Relaxed structures from a DFT study of one Re atom on free-standing monolayer 1H-MoS2 with O in place of both S atoms of one column

They can include metastable forms and reference structures, such as a clean host or a free molecule. Learned potentials proposed many of the starting structures, and made any amorphous part.

A slab (Mo27O2ReS52, net moment 1 μB), relaxed in r2SCAN+rVV10:
82
Lattice="14.2758 8.2421 0 -14.2758 8.2421 0 0 0 17" pbc="T T F"
S -11.056 8.225 6.715
S 1.624 13.704 6.714
S 1.552 2.7 6.761
S -1.644 2.805 6.797
S -9.484 5.475 6.762
S -6.329 5.476 6.814
S -3.188 5.463 6.848
S -0.012 5.472 6.793
S 3.17 5.467 6.757
S 6.355 5.502 6.771
S 9.531 5.516 6.794
S -7.909 8.23 6.759
S -4.746 8.24 6.777
S -1.588 8.229 6.771
S 1.587 8.237 6.752
S 4.766 8.232 6.777
S 7.95 8.271 6.849
S 11.024 8.263 6.798
S -9.516 10.984 6.751
S -6.34 10.992 6.753
S -3.15 11.006 6.757
S 0.005 10.991 6.75
S 3.194 10.976 6.759
S 6.369 10.985 6.814
S -1.563 13.79 6.761
S -4.746 2.739 6.925
O -13.941 8.048 6.981
Mo -1.244 0.717 7.823
Mo -12.671 9.049 8.246
Mo 0.103 14.69 8.246
Mo 3.159 3.624 8.307
Mo -11.083 6.398 8.293
Mo -7.925 6.413 8.336
Mo 1.594 6.409 8.311
Mo 4.75 6.39 8.322
Mo -9.504 9.147 8.302
Mo 3.168 9.149 8.318
Mo -6.34 9.166 8.318
Mo -3.159 9.175 8.322
Mo 0.003 9.162 8.311
Mo -7.933 11.901 8.311
Mo -4.753 11.899 8.311
Mo -1.56 11.936 8.307
Mo 1.602 11.898 8.302
Mo 4.759 11.899 8.336
Mo -6.361 3.672 8.411
Mo -0.014 3.65 8.36
Mo -4.761 6.437 8.366
Mo -1.585 6.42 8.356
Mo 7.923 6.404 8.357
Mo 11.107 6.43 8.362
Mo 6.321 9.146 8.366
Mo -3.204 3.703 8.481
Mo 9.467 9.166 8.482
O -14.205 8.201 9.361
S 1.573 2.635 9.842
S -11.112 8.231 9.845
S 1.591 13.749 9.845
S -1.495 13.804 9.843
S -9.524 5.498 9.881
S -6.361 5.535 9.927
S 0.044 5.524 9.882
S 3.162 5.457 9.866
S 6.327 5.47 9.887
S 1.582 8.242 9.868
S 4.72 8.215 9.891
S -7.93 8.255 9.877
S -4.754 8.289 9.891
S -1.574 8.27 9.886
S -9.522 10.974 9.861
S -6.346 10.993 9.869
S -3.145 11.017 9.866
S 0.01 11.001 9.861
S 3.162 10.982 9.876
S 6.302 10.983 9.927
S -4.762 13.684 9.883
Re -1.7 0.981 9.983
S -4.82 2.783 10.013
S -3.193 5.594 9.955
S 7.835 8.21 9.956
S -1.554 3.16 10.283
S 10.762 8.008 10.286

A slab (Mo27O2ReS52, net moment 3 μB), relaxed in r2SCAN+rVV10:
82
Lattice="14.2758 8.2421 0 -14.2758 8.2421 0 0 0 17" pbc="T T F"
S 3.168 5.499 6.135
S 6.353 5.508 6.144
S 9.541 5.515 6.148
S 4.759 8.257 6.145
S -9.512 10.988 6.138
S -6.336 11 6.145
S 6.337 11.006 6.15
S -1.562 2.694 6.181
S 1.558 2.688 6.175
S -4.753 2.756 6.156
S -9.543 5.521 6.154
S -6.353 5.508 6.154
S -3.168 5.481 6.157
S 0.001 5.468 6.167
S -4.756 8.249 6.152
S -1.582 8.237 6.157
S 1.583 8.245 6.151
S -11.175 8.274 6.168
S -7.953 8.258 6.153
S 7.954 8.262 6.151
S 11.172 8.268 6.16
S -3.155 11.009 6.151
S 0 11.006 6.151
S 3.153 11.018 6.151
S -1.539 13.794 6.157
S 1.534 13.801 6.159
O -0.007 0.005 6.584
Mo 1.479 0.855 7.728
Mo 0 3.632 7.745
Mo -6.351 3.673 7.708
Mo -3.173 3.651 7.713
Mo 3.176 3.661 7.664
Mo 6.348 3.671 7.695
Mo -11.138 6.438 7.713
Mo -7.945 6.427 7.707
Mo -4.758 6.414 7.708
Mo -1.588 6.399 7.715
Mo 1.589 6.407 7.707
Mo 4.756 6.417 7.694
Mo 7.946 6.425 7.699
Mo 11.132 6.433 7.71
Mo 12.789 9.095 7.719
Mo -9.544 9.172 7.711
Mo -6.35 9.168 7.702
Mo -3.166 9.17 7.706
Mo 0.003 9.169 7.707
Mo 3.167 9.174 7.701
Mo 6.35 9.171 7.702
Mo 9.546 9.171 7.712
Mo -4.746 11.922 7.702
Mo -1.569 11.936 7.708
Mo 1.565 11.94 7.709
Mo 4.744 11.927 7.705
Mo -0.006 14.776 7.717
O -0.014 16.472 8.944
S 6.349 5.506 9.247
S -1.566 2.685 9.301
S -4.763 2.752 9.269
S 4.748 2.767 9.251
S -9.537 5.515 9.262
S -6.355 5.508 9.261
S -3.176 5.49 9.269
S 0.007 5.497 9.273
S 3.175 5.479 9.251
S 9.532 5.511 9.258
S -1.584 8.245 9.261
S 1.591 8.246 9.258
S -11.159 8.259 9.275
S -7.947 8.259 9.259
S -4.759 8.254 9.258
S 4.758 8.251 9.252
S 7.944 8.254 9.257
S 11.158 8.256 9.27
S -6.341 11.003 9.255
S -3.16 11.009 9.258
S -0.001 11.004 9.265
S 3.158 11.012 9.258
S 6.334 11.002 9.259
S -1.547 13.787 9.266
S 1.538 13.79 9.267
S 1.523 2.664 9.358
Re 0.028 1.146 10.865

A slab (Mo27O2ReS52, net moment 3 μB), relaxed in r2SCAN+rVV10:
82
Lattice="14.2758 8.2421 0 -14.2758 8.2421 0 0 0 17" pbc="T T F"
S -1.609 2.978 6.804
S 10.891 8.145 6.803
S 1.572 2.677 6.982
S -4.807 2.775 6.963
S -9.513 5.492 6.967
S -6.359 5.517 6.966
S -3.204 5.542 6.962
S 0.006 5.519 6.968
S 3.157 5.472 6.97
S 6.329 5.49 6.968
S -11.077 8.234 6.959
S -7.926 8.248 6.968
S 1.577 8.245 6.969
S 4.731 8.228 6.968
S 7.873 8.245 6.962
S -4.761 8.272 6.968
S -1.591 8.257 6.968
S -9.52 10.984 6.969
S -6.352 10.995 6.969
S -3.161 11.013 6.97
S 0.003 10.994 6.969
S 3.169 10.981 6.968
S 6.318 10.99 6.966
S -4.777 13.718 6.968
S 1.607 13.717 6.959
S -1.533 13.784 6.982
O -13.955 8.057 7.212
Mo -1.341 0.773 7.383
Mo 3.161 3.631 8.523
Mo -6.376 3.68 8.519
Mo -3.243 3.711 8.506
Mo 0.001 3.687 8.514
Mo 6.336 3.662 8.526
Mo -11.09 6.402 8.527
Mo -7.936 6.419 8.526
Mo -4.772 6.445 8.524
Mo -1.594 6.426 8.522
Mo 1.58 6.415 8.526
Mo 4.74 6.397 8.526
Mo 7.913 6.409 8.522
Mo -12.666 9.056 8.52
Mo -9.507 9.152 8.527
Mo -6.348 9.17 8.528
Mo -3.17 9.18 8.526
Mo -0.004 9.165 8.526
Mo 3.16 9.153 8.528
Mo 6.307 9.151 8.524
Mo 9.44 9.194 8.506
Mo -4.766 11.907 8.526
Mo -1.565 11.93 8.523
Mo 1.595 11.898 8.527
Mo 4.748 11.904 8.526
Mo -3.194 14.639 8.514
Mo 0.1 14.683 8.52
Re 12.929 9.018 9.592
O -13.982 8.072 9.831
S 1.57 2.679 10.056
S 4.753 2.743 10.083
S -4.798 2.769 10.06
S -9.513 5.492 10.087
S -6.356 5.511 10.081
S -3.2 5.525 10.075
S 0.002 5.507 10.075
S 3.157 5.47 10.079
S 6.332 5.493 10.082
S -11.085 8.235 10.092
S -7.927 8.246 10.087
S 1.576 8.243 10.085
S 4.735 8.228 10.085
S -4.759 8.269 10.085
S -1.592 8.253 10.082
S 7.89 8.25 10.075
S -6.351 10.997 10.085
S -3.159 11.014 10.079
S 0 10.995 10.083
S 3.17 10.983 10.087
S 6.324 10.99 10.081
S -4.769 13.728 10.074
S 1.601 13.723 10.092
S -1.535 13.784 10.056
S -1.61 2.93 10.196
S 10.931 8.17 10.197

A slab (Mo27O2ReS52, net moment 3 μB), relaxed in r2SCAN+rVV10:
82
Lattice="14.2758 8.2421 0 -14.2758 8.2421 0 0 0 17" pbc="T T F"
S 10.769 8.108 6.836
S -1.501 2.888 6.896
S 6.257 5.418 6.931
S -6.281 5.455 6.942
S 3.136 5.455 6.938
S -3.14 5.6 6.898
S 0.027 5.61 6.901
S -10.9 8.143 6.856
S 7.671 8.114 6.867
S -7.837 8.201 6.934
S 4.654 8.21 6.935
S -4.712 8.272 6.939
S -1.571 8.318 6.933
S 1.563 8.291 6.935
S -9.508 10.939 6.938
S -6.341 10.968 6.934
S 3.176 11.008 6.937
S 6.357 10.952 6.943
S -3.139 11.056 6.944
S 0.003 11.064 6.941
S 4.845 13.684 6.932
S 1.635 13.77 6.943
S 1.609 2.646 6.992
S 9.568 10.903 7.014
S -4.832 13.693 6.951
S -1.522 13.894 6.973
O -13.898 8.179 7.304
Re -0.492 1.284 8.5
Mo 3.192 3.618 8.497
Mo -3.114 3.866 8.498
Mo 0.026 3.864 8.498
Mo 7.795 6.34 8.498
Mo -10.984 6.372 8.497
Mo -7.856 6.372 8.497
Mo -4.716 6.438 8.497
Mo 4.693 6.369 8.497
Mo 11.013 6.4 8.499
Mo -1.561 6.494 8.497
Mo 1.585 6.456 8.497
Mo -12.358 8.921 8.497
Mo 9.136 8.922 8.499
Mo -9.421 9.096 8.497
Mo 6.227 9.102 8.497
Mo -6.297 9.151 8.497
Mo -3.142 9.217 8.497
Mo -0.002 9.226 8.497
Mo 3.128 9.18 8.497
Mo 11.592 9.504 8.501
Mo -7.947 11.85 8.497
Mo -4.773 11.89 8.497
Mo 1.606 11.941 8.497
Mo 4.788 11.876 8.497
Mo 7.956 11.865 8.498
Mo -1.558 12.008 8.497
Mo 0.146 14.778 8.498
O -13.896 8.178 9.692
S 1.609 2.645 10.002
S 9.567 10.903 9.983
S -4.833 13.692 10.045
S -1.521 13.893 10.023
S -1.501 2.891 10.102
S 6.256 5.418 10.063
S -6.281 5.456 10.053
S 3.135 5.455 10.055
S -3.14 5.601 10.096
S 0.027 5.611 10.094
S -10.9 8.143 10.137
S 7.67 8.114 10.129
S -7.838 8.201 10.059
S 4.653 8.21 10.059
S -4.713 8.272 10.055
S -1.57 8.318 10.06
S 1.563 8.291 10.059
S -9.508 10.939 10.056
S -6.341 10.967 10.06
S 3.176 11.008 10.057
S 6.357 10.953 10.052
S -3.139 11.056 10.05
S 0.004 11.064 10.053
S 4.845 13.685 10.062
S 1.636 13.769 10.052
S 10.768 8.106 10.164

A slab (Mo27O2ReS52, net moment 3 μB), relaxed in r2SCAN+rVV10:
82
Lattice="14.2758 8.2421 0 -14.2758 8.2421 0 0 0 17" pbc="T T F"
S 7.888 8.183 5.813
S -1.518 2.713 5.892
S 1.61 2.698 5.888
S -4.738 2.797 5.881
S -9.498 5.515 5.926
S 0.018 5.489 5.938
S 3.172 5.483 5.916
S 6.362 5.476 5.908
S 9.608 5.549 5.949
S -11.106 8.247 5.893
S 1.576 8.25 5.946
S 4.734 8.239 5.899
S -7.894 8.252 5.943
S 11.226 8.326 5.927
S -9.483 10.984 5.913
S 3.164 11.013 5.931
S 6.358 11.015 5.907
S 1.563 13.777 5.926
S -6.318 5.503 5.953
S -3.137 5.462 5.975
S -4.716 8.242 5.977
S -1.573 8.243 5.977
S -6.283 11.005 5.953
S -3.126 11.025 5.98
S -0.005 11.019 5.966
S -1.547 13.824 5.963
O 0.082 16.421 6.227
Mo 9.437 9.176 7.34
Re -1.316 0.882 7.353
Mo 7.953 6.416 7.449
Mo -12.745 9.088 7.42
Mo 6.344 9.152 7.423
Mo -3.123 3.589 7.497
Mo 0.042 3.631 7.457
Mo 3.191 3.637 7.46
Mo -6.323 3.653 7.48
Mo -11.102 6.432 7.47
Mo -7.913 6.419 7.499
Mo -4.725 6.39 7.525
Mo -1.559 6.388 7.523
Mo 1.6 6.399 7.492
Mo 4.768 6.403 7.458
Mo 11.162 6.562 7.513
Mo -9.513 9.161 7.472
Mo -6.314 9.17 7.512
Mo -3.142 9.178 7.535
Mo 0.012 9.174 7.521
Mo 3.176 9.167 7.48
Mo -7.904 11.905 7.479
Mo 1.588 11.941 7.497
Mo 4.767 11.92 7.475
Mo -4.708 11.957 7.512
Mo -1.555 11.977 7.527
Mo 0.033 14.789 7.471
O -14.22 8.268 8.582
S 1.608 2.67 8.999
S -9.519 5.507 9.037
S 3.197 5.47 9.024
S 6.367 5.504 9.014
S 9.571 5.603 9.042
S 4.78 8.242 9.008
S 7.937 8.24 8.968
S -11.147 8.265 9.01
S -7.929 8.257 9.048
S -9.501 10.987 9.027
S 3.184 11.008 9.037
S 6.351 10.97 9.01
S 1.568 13.806 9.034
S -1.568 2.508 9.064
S -3.134 5.429 9.064
S 0.033 5.443 9.052
S -6.33 5.473 9.056
S -4.735 8.241 9.076
S -1.56 8.237 9.081
S 1.611 8.24 9.052
S 9.589 10.876 9.076
S -6.312 11.024 9.055
S -3.137 11.043 9.081
S 0.021 11.03 9.072
S -1.535 13.904 9.067
Mo 11.142 8.942 9.302
S 11.081 7.971 11.187

A slab (Mo27O2ReS52, net moment 3 μB), relaxed in r2SCAN+rVV10:
82
Lattice="14.2758 8.2421 0 -14.2758 8.2421 0 0 0 17" pbc="T T F"
S -11.111 8.196 6.031
S 11.107 8.19 6.019
S -1.565 2.742 6.088
S 1.563 2.72 6.096
S -4.748 2.763 6.077
S 4.752 2.755 6.064
S -6.333 5.504 6.091
S -3.158 5.471 6.128
S 3.156 5.5 6.099
S 6.333 5.502 6.08
S -7.918 8.239 6.072
S -4.728 8.245 6.11
S -1.572 8.234 6.141
S 1.57 8.245 6.135
S 7.914 8.242 6.066
S 4.73 8.255 6.101
S -6.327 10.991 6.085
S -3.131 11.016 6.128
S -0.002 11.02 6.147
S 3.129 11.025 6.125
S 6.328 11.001 6.089
S -4.743 13.73 6.091
S 4.741 13.737 6.097
S 0.003 5.458 6.153
S -1.505 13.83 6.155
S 1.5 13.835 6.157
O -0.004 0.052 6.596
Mo -6.348 3.667 7.64
Mo 3.17 3.657 7.624
Mo 6.345 3.663 7.628
Mo -7.931 6.414 7.638
Mo 7.93 6.413 7.628
Mo -12.672 9.129 7.623
Mo -9.521 9.157 7.61
Mo -6.339 9.159 7.641
Mo 6.338 9.162 7.638
Mo 9.514 9.161 7.604
Mo 12.678 9.151 7.594
Mo -3.17 3.623 7.668
Mo 0.001 3.599 7.701
Mo -11.116 6.427 7.656
Mo -4.751 6.407 7.666
Mo -1.579 6.388 7.697
Mo 1.588 6.399 7.688
Mo 4.749 6.412 7.65
Mo 11.112 6.423 7.65
Mo -3.158 9.169 7.68
Mo 0 9.171 7.698
Mo 3.158 9.177 7.674
Mo -4.751 11.912 7.656
Mo 4.748 11.917 7.658
Mo -1.563 11.959 7.699
Mo 1.56 11.961 7.699
Mo -0.004 14.869 7.75
S -9.517 5.507 9.206
S -6.354 5.495 9.204
S -3.18 5.464 9.228
S 0.012 5.46 9.245
S 3.18 5.465 9.216
S 6.348 5.493 9.188
S 9.512 5.506 9.199
S -4.762 8.249 9.215
S -1.587 8.238 9.246
S 1.592 8.244 9.241
S 4.761 8.248 9.207
S 7.937 8.246 9.178
S -11.087 8.253 9.181
S -7.94 8.251 9.182
S 11.093 8.257 9.161
S -9.518 10.983 9.175
S -6.351 10.992 9.196
S -3.167 11.018 9.231
S 3.164 11.021 9.23
S 6.342 10.991 9.198
S 9.493 10.966 9.19
S -1.561 13.835 9.248
S 1.553 13.834 9.249
S 1.527 2.57 9.323
S -1.545 2.662 9.323
S -0.001 11.018 9.256
Re -0.068 0.776 9.657
O 0.061 16.208 10.98

A slab (Mo27O2ReS52, net moment 3 μB), relaxed in r2SCAN+rVV10:
82
Lattice="14.2758 8.2421 0 -14.2758 8.2421 0 0 0 17" pbc="T T F"
S -10.926 8.142 6.633
S 1.499 13.743 6.841
S 4.77 2.798 6.857
S 1.589 2.923 6.874
S -6.315 5.481 6.925
S 6.364 5.505 6.857
S 3.191 5.558 6.884
S -7.912 8.239 6.874
S -4.749 8.186 6.91
S -1.59 8.212 6.911
S 11.112 8.215 6.89
S 1.592 8.265 6.88
S 4.781 8.295 6.859
S 7.956 8.26 6.889
S -3.185 10.949 6.865
S -6.338 10.955 6.867
S -0.005 10.974 6.864
S 3.181 11.02 6.865
S 6.389 11.019 6.896
S -4.769 13.711 6.862
S -1.605 13.716 6.865
S 4.769 13.724 6.862
S -4.676 2.751 6.965
S -3.131 5.409 6.98
S 0.006 5.502 6.96
S -1.457 2.635 7.109
O -0.132 16.344 7.303
Mo -12.775 9.039 7.823
Mo -7.945 6.415 8.439
Mo 7.937 6.406 8.422
Mo 4.794 6.467 8.41
Mo -6.344 9.137 8.443
Mo -9.535 9.203 8.38
Mo 0.004 9.167 8.44
Mo 3.184 9.196 8.423
Mo 6.361 9.183 8.436
Mo -7.911 11.906 8.416
Mo -4.765 11.879 8.421
Mo -1.605 11.873 8.417
Mo 1.572 11.921 8.414
Mo 4.765 11.924 8.434
Mo -3.203 14.609 8.44
Mo -0.077 14.631 8.449
Mo 3.112 14.648 8.354
Mo -6.316 3.659 8.486
Mo 3.251 3.755 8.464
Mo -4.74 6.379 8.496
Mo -1.572 6.418 8.508
Mo 1.606 6.471 8.468
Mo -3.179 9.142 8.45
Mo 9.532 9.131 8.477
Mo -3.1 3.596 8.559
Mo 0.11 3.803 8.648
Mo 12.638 8.902 8.572
S -11.428 8.402 9.7
Re 0.69 1.287 9.883
O -0.416 16.131 9.858
S -9.582 5.54 9.959
S -6.366 5.5 10.028
S 6.357 5.502 9.97
S 3.262 5.609 9.991
S -4.764 8.233 10.019
S 7.915 8.227 9.998
S -7.99 8.26 9.969
S -1.585 8.279 10.021
S 1.612 8.307 10.003
S 4.774 8.285 9.979
S -9.486 10.998 9.977
S -6.345 10.976 9.985
S -3.185 10.976 9.988
S 0 11 9.978
S 3.166 11.024 9.98
S 6.341 11.003 10.008
S -4.785 13.694 9.987
S -1.614 13.66 9.989
S 1.542 13.764 9.963
S -3.147 5.464 10.074
S 0.023 5.654 10.108
S 11.015 8.138 10.08
S 9.535 10.956 10.06
S -1.415 2.564 10.159
S 1.745 3.263 10.367

A slab (Mo27O2ReS52, net moment 3 μB), relaxed in r2SCAN+rVV10:
82
Lattice="14.2758 8.2421 0 -14.2758 8.2421 0 0 0 17" pbc="T T F"
S -1.584 2.892 6.87
S 1.538 2.905 6.865
S 6.253 5.445 6.937
S -6.283 5.45 6.937
S -3.175 5.531 6.938
S 3.14 5.527 6.939
S -0.022 5.605 6.928
S -8.005 8.192 6.948
S -4.806 8.234 6.938
S 4.773 8.224 6.937
S 7.965 8.19 6.944
S -1.617 8.29 6.941
S 1.581 8.284 6.942
S -9.601 10.935 6.946
S -6.453 10.913 6.935
S 6.425 10.905 6.934
S 9.56 10.945 6.942
S -3.243 10.971 6.945
S -0.01 11.017 6.946
S 3.222 10.955 6.948
S -4.977 13.607 6.867
S 4.96 13.592 6.863
S -1.758 13.698 6.92
S 1.758 13.661 6.914
S -11.286 8.172 7.012
S 11.208 8.19 7.008
O -0.023 0.263 7.312
Mo -1.484 1.222 8.497
Mo 1.43 1.251 8.498
Mo -3.16 3.699 8.498
Mo 3.119 3.697 8.499
Mo -0.025 3.8 8.498
Mo -7.869 6.34 8.499
Mo 7.841 6.34 8.497
Mo -4.752 6.411 8.498
Mo 4.72 6.405 8.498
Mo -1.605 6.47 8.498
Mo 1.566 6.465 8.498
Mo -9.602 9.111 8.499
Mo -6.419 9.105 8.499
Mo 3.2 9.146 8.499
Mo 6.385 9.098 8.498
Mo 9.553 9.122 8.497
Mo -3.23 9.159 8.498
Mo -0.018 9.192 8.498
Mo -4.893 11.839 8.497
Mo 4.872 11.826 8.499
Mo -8.021 11.851 8.498
Mo -1.636 11.872 8.496
Mo 1.615 11.852 8.499
Mo 7.987 11.855 8.499
Mo -3.507 14.411 8.497
Mo 3.501 14.385 8.5
Re -1.151 15.263 8.495
Mo 1.203 15.301 8.499
O -0.025 0.264 9.682
S -11.285 8.172 9.986
S -8.004 8.193 10.05
S 11.208 8.188 9.985
S -3.242 10.972 10.049
S -0.012 11.018 10.05
S 3.222 10.955 10.05
S -1.585 2.891 10.125
S 1.536 2.906 10.132
S 6.254 5.445 10.059
S -6.282 5.45 10.06
S -3.175 5.53 10.058
S 3.14 5.528 10.058
S -0.022 5.605 10.068
S -4.805 8.234 10.058
S 4.774 8.224 10.06
S 7.966 8.189 10.052
S -1.617 8.29 10.055
S 1.58 8.284 10.054
S -9.601 10.935 10.052
S -6.452 10.914 10.061
S 6.426 10.905 10.063
S 9.561 10.944 10.054
S -4.976 13.607 10.127
S 4.961 13.592 10.137
S -1.756 13.698 10.07
S 1.756 13.662 10.085

A slab (Mo27O2ReS52, net moment 1 μB), relaxed in r2SCAN+rVV10:
82
Lattice="14.2758 8.2421 0 -14.2758 8.2421 0 0 0 17" pbc="T T F"
S 1.592 2.714 6.546
S -11.09 8.25 6.534
S -1.594 2.74 6.576
S 4.781 2.76 6.567
S -9.507 5.504 6.574
S -6.321 5.503 6.612
S -3.166 5.46 6.643
S -0.011 5.483 6.603
S 3.16 5.495 6.58
S 6.359 5.508 6.6
S -4.725 8.249 6.629
S -1.59 8.239 6.639
S 1.556 8.249 6.606
S 4.733 8.248 6.583
S 7.934 8.246 6.622
S -7.899 8.252 6.581
S -6.309 11.007 6.611
S -0.031 11.02 6.642
S 3.147 11.007 6.595
S 6.344 11.007 6.596
S 9.508 10.981 6.65
S 1.554 13.766 6.583
S 9.565 5.536 6.677
S 11.151 8.28 6.742
S -3.133 11.029 6.659
S -1.572 13.827 6.693
O -14.139 8.193 6.938
Mo -1.298 0.867 8.004
Mo 0.018 3.621 8.129
Mo 3.176 3.646 8.119
Mo 6.351 3.67 8.146
Mo -11.101 6.431 8.118
Mo -7.927 6.425 8.143
Mo 4.744 6.409 8.139
Mo -12.69 9.116 8.077
Mo -9.506 9.165 8.115
Mo 3.151 9.167 8.148
Mo 6.307 9.167 8.143
Mo 4.746 11.922 8.141
Mo -3.186 3.616 8.206
Mo -6.357 3.68 8.178
Mo -4.746 6.41 8.185
Mo -1.58 6.388 8.186
Mo 1.577 6.4 8.152
Mo 7.918 6.419 8.188
Mo -6.331 9.167 8.162
Mo -3.157 9.174 8.199
Mo -0.006 9.167 8.185
Mo 9.452 9.195 8.236
Mo -4.747 11.918 8.196
Mo 1.577 11.935 8.164
Mo -1.566 11.964 8.227
Mo 0.072 14.771 8.152
Mo 11.093 6.456 8.29
O -14.119 8.245 9.322
S 1.603 2.68 9.664
S 0.012 5.441 9.712
S -9.526 5.517 9.689
S -6.36 5.517 9.725
S -3.162 5.469 9.746
S 3.167 5.47 9.689
S 6.315 5.492 9.713
S -1.577 8.23 9.745
S 1.586 8.233 9.717
S 4.726 8.242 9.697
S -11.115 8.268 9.659
S -7.939 8.256 9.695
S -4.756 8.251 9.736
S 7.82 8.259 9.735
S -9.518 10.985 9.681
S -6.356 10.991 9.722
S 0.019 11.01 9.746
S 3.166 11.005 9.704
S 6.311 11.001 9.708
S 1.599 13.793 9.702
S -1.557 2.576 9.785
S -4.792 2.774 9.773
S 9.476 5.471 9.772
S -3.156 11.015 9.761
S -1.494 13.882 9.8
S 10.646 8.133 10.13
Re 12.736 8.613 10.466

A slab (Mo27O2ReS52, net moment 3 μB), relaxed in r2SCAN+rVV10:
82
Lattice="14.2758 8.2421 0 -14.2758 8.2421 0 0 0 17" pbc="T T F"
S -1.483 3.383 6.645
S 10.611 7.843 6.645
S -4.788 2.771 6.942
S -6.352 5.549 7.111
S -3.187 5.698 7.051
S 7.754 8.163 7.05
S 6.3 10.979 7.11
Mo -2.292 1.33 7.165
S 1.613 2.623 7.19
S 6.31 5.446 7.182
S -9.514 5.499 7.182
S 3.173 5.46 7.205
S 0.086 5.596 7.166
S -11.093 8.223 7.22
S 4.705 8.209 7.181
S -7.922 8.257 7.198
S -4.751 8.315 7.181
S -1.556 8.306 7.182
S 1.597 8.259 7.213
S -9.511 10.967 7.214
S -6.349 10.981 7.213
S -3.137 11.015 7.206
S 0.029 11.004 7.214
S 3.169 10.984 7.197
S -4.797 13.62 7.166
S 1.613 13.746 7.22
S -1.46 13.785 7.19
O -14.116 8.156 7.689
Mo -3.157 3.782 8.441
Mo 9.429 9.095 8.44
Mo -6.333 3.662 8.591
Mo 0.005 3.668 8.614
Mo 11.107 6.413 8.615
Mo -7.911 6.406 8.723
Mo -4.752 6.447 8.682
Mo -1.572 6.447 8.692
Mo 7.912 6.389 8.692
Mo 6.322 9.143 8.682
Mo 4.778 11.899 8.723
Mo 3.166 3.621 8.755
Mo -11.067 6.396 8.778
Mo 1.615 6.423 8.765
Mo 4.755 6.386 8.753
Mo -12.672 9.032 8.807
Mo -9.497 9.143 8.774
Mo -6.336 9.163 8.764
Mo -3.148 9.183 8.754
Mo 0.017 9.174 8.771
Mo 3.178 9.157 8.764
Mo -7.931 11.892 8.771
Mo -4.749 11.884 8.765
Mo -1.547 11.941 8.756
Mo 1.615 11.905 8.774
Mo 0.124 14.71 8.807
Re -1.231 0.716 8.984
S -4.688 2.713 10.021
S -1.62 2.749 10.098
O -13.942 8.056 10.063
S 11.09 8.279 10.098
S -6.301 5.443 10.218
S -3.161 5.451 10.183
S -0.009 5.45 10.24
S 9.556 5.534 10.24
S 7.981 8.264 10.182
S 6.417 10.987 10.217
S 1.531 2.701 10.269
S -9.462 5.469 10.303
S 3.177 5.46 10.318
S 6.365 5.501 10.302
S -7.903 8.213 10.315
S -4.736 8.231 10.293
S -1.576 8.231 10.302
S 1.598 8.245 10.332
S 4.786 8.237 10.293
S -9.521 10.978 10.325
S -6.336 10.988 10.333
S -3.134 11.012 10.318
S 0.014 11.008 10.326
S 3.218 10.989 10.315
S -1.567 13.817 10.27
S -11.057 8.224 10.355
S 1.63 13.715 10.355
